HfO₂(1̄11) (monoclinic, fluorinated surface, 18.3 F/nm²), ligand transfer F* + In(CH3)3 → CH3* + InF(CH3)2, which hands CH3 to a top Hf atom (originally bonded to 5 F and 3 O), simulation cell with a 1.31 nm² cross-section parallel to the surface by r²SCAN+rVV10 (remark: the starting site has a lower form; the surface is metastable, as it has a lower form) -> interatomic C-Hf distance in the activated complex (bond made by the reaction) 2.71 Å, interatomic In-F distance in the activated complex (bond made by the reaction) 2.24 Å, r(In-C) at the TS, bond broken 2.36 Å, r(F-Hf) at the TS, bond broken 1.98 Å, lower limit of the imaginary vibrational frequency at the transition state 60 cm-1